Simulation summary

According to HSE06, a ruthenium-on-niobium substitution in zeta-Nb₂O₅ has a nearest-neighbour Ru–O distance, charge state -3 of 1.98 Å and a Ru off-site displacement, q = -3 of 0.27 Å.
At the r2SCAN+rVV10 level, MoO2Br2 adsorbed on a full inhibitor layer of (dimethylamino)trimethylsilane (bound by SiMe3(NMe2) + H* → SiC3H9* + C2H7N; 2.8 per nm²) on amorphous SiO₂ with 4.1 OH/nm² (1.45 nm² cell) (remark: not checked against measurements; one patch of a glass that a learned potential made; the slab has a lower form) shows an adsorption energy for molecular (undissociated) adsorption, negative if favorable of -0.46 eV.